DFT results

non-crystalline HfO2 with 6.7 surface OH groups per square nanometer, reaction O-H* + Hf(NMe2)4 → O-Hf(NMe2)3* + HNMe2 (Hf(NMe2)4 = tetrakis(dimethylamido)hafnium) at a full inhibitor layer of hexanethiol (bound by HexSH + OH* → C6H13S* + H2O; 4.2 per nm²), less one molecule per cell,, cell footprint 1.19 nm², gas pressure set to 10 Pa / transition-state theory on rev-vdW-DF2//r2SCAN+rVV10 (remark: not checked against measurements; an unconfirmed saddle; one patch of a glass that a learned potential made; the separated products may be too high; with estimated vibrations) / log10 of the net rate per site in s⁻¹ at 150 °C, for this reaction in the absence of competing ones -16.8 / log10 of the net rate per site in s⁻¹ at 250 °C, for this reaction in the absence of competing ones -15.0 / log10 of the net rate per site in s⁻¹ at 350 °C, for this reaction in the absence of competing ones -13.7
wurtzite-type Al0.75Sc0.25N with gallium substituted on 25% of the cation sites, σ = 0, Al24Sc12Ga12N48 SQS (one configuration), homogeneous P reversal, wurtzite → h-BN-like → inverted wurtzite / DFT-LDA (remark: not checked against measurements) / ferroelectric switching energy barrier 149.0 meV per formula unit / energy difference between the reversed and initial states at fixed dopant positions 3.1 meV per formula unit
bare, unpassivated NiSi(010) (space group No. 62, Pnma setting, b shortest), C atom (bonded to H, 2 C and Mg; one of 5 alike) of intact adsorbed MgCp2, 0.89 nm⁻² coverage / PBEsol ΔSCF on r2SCAN+rVV10 geometries (remark: its lab check passed, but had no case like this; the thin slab distorts; the surface is metastable, as it has a lower form; partly dissociated, with a bond stretched by over 18%; at best metastable, as a reacted form is lower; a charge-transfer final state, so the main line may lie higher) / C 1s core-electron binding energy (CEBE) from E_F on a scale anchored to one measured line 284.42 eV
amorphous In-Ga-Zn oxide (In:Ga:Zn = 1:3:6), O atom (bonded to 3 Ga; 3.13 Å from the defect) at an O vacancy (charge 0; the missing O was bonded to 1 Ga and 3 Zn; nearest metals Zn at 1.5 Å, Ga at 1.5 Å, Zn at 2.0 Å, Zn at 2.3 Å and Zn at 3.4 Å) / r2SCAN meta-GGA (remark: not checked against measurements; a learned potential made the glass; with the core hole its sign may differ) / initial-state O 1s binding energy relative to the average for oxygen in the defect-free film 0.40 eV / O 1s binding energy shift in the initial-state approximation, relative to the same atom without the defect -0.36 eV